DFT results

formula & symmetry & method & shear modulus [GPa] & modulus of elasticity [GPa] \\
\hline
barium scandium selenide BaSc$_{2}$Se$_{4}$ & Pmmn, No. 59 & r2SCAN & 23 & 60 \\